Simulation summary

## Cs2NaTaTe4 (I-42m)
SCAN results
hole effective mass (harmonic mean over directions): 0.888 mₑ